| crystal | symmetry | system | functional | result | measured |
|---|---|---|---|---|---|
| LiAsSe2 | Pc | - | r2SCAN+rVV10 | density 4.57 g/cm³; cohesive energy 3.16 eV/atom | - |
| Co5Al2Te3 | P21/m | - | r2SCAN+rVV10 | density 7.14 g/cm³; energy above competing phases 235 meV/atom; cohesive energy 4.06 eV/atom; states at Fermi level 0.43 per eV per atom | - |
| Ca3La2N4 | Cm | - | r2SCAN meta-GGA | density 4.34 g/cm³; energy above competing phases 64 meV/atom; cohesive energy 4.84 eV/atom | - |
| LiMn2O4 | P4332 | - | r2SCAN+U | density 4.26 g/cm³; energy above competing phases 11 meV/atom | LiMn2O4 (spinel, Fd-3m): density = 4.2 g/cm³ (theoretical (X-ray) density) |
| Li3Be2(PO4)F4 | R3 | - | r2SCAN meta-GGA | density 2.45 g/cm³; energy above competing phases -4 meV/atom; cohesive energy 5.21 eV/atom | - |
| Mg2Sc2Se5 | C2/m | - | r2SCAN+rVV10 | density 4.39 g/cm³; energy above competing phases 24 meV/atom; cohesive energy 4.57 eV/atom | - |
| Ti2Ta5Mn | Pn-3m | - | r2SCAN meta-GGA | density 12.71 g/cm³; energy above competing phases 86 meV/atom; cohesive energy 6.50 eV/atom; states at Fermi level 1.03 per eV per atom | - |
| InV5O12 | C2/c | - | r2SCAN+U | density 4.17 g/cm³; energy above competing phases 15 meV/atom | - |
| Hf2VN4 | P-1 | - | r2SCAN meta-GGA | density 8.82 g/cm³; energy above competing phases 107 meV/atom; cohesive energy 6.75 eV/atom; states at Fermi level 0.19 per eV per atom | - |
| NaSrGeNbO6 | R3 | - | r2SCAN meta-GGA | density 5.39 g/cm³; energy above competing phases 25 meV/atom; cohesive energy 5.63 eV/atom | - |
| PdGeAs2 | Pbcn | - | r2SCAN+rVV10 | density 7.26 g/cm³; energy above competing phases 42 meV/atom; cohesive energy 3.89 eV/atom; states at Fermi level 0.13 per eV per atom | - |
| MgHg3O4 | R-3m | - | r2SCAN+rVV10 | density 9.70 g/cm³; energy above competing phases 161 meV/atom; cohesive energy 2.86 eV/atom | - |
| AgAlTe2 | Pmc21 | - | r2SCAN meta-GGA | density 5.27 g/cm³; energy above competing phases 17 meV/atom; cohesive energy 3.17 eV/atom | - |
| Y2P2Se6 | P21 | spin-restricted | r2SCAN+rVV10 | density 4.81 g/cm³; cohesive energy 4.26 eV/atom | - |
| FeRhAl2 | P-3m1 | - | r2SCAN meta-GGA | density 6.19 g/cm³; energy above competing phases 131 meV/atom; cohesive energy 4.90 eV/atom; states at Fermi level 0.47 per eV per atom | - |
| AgCuSF6 | P1 | - | r2SCAN+rVV10 | density 4.44 g/cm³; energy above competing phases 41 meV/atom; cohesive energy 3.36 eV/atom | - |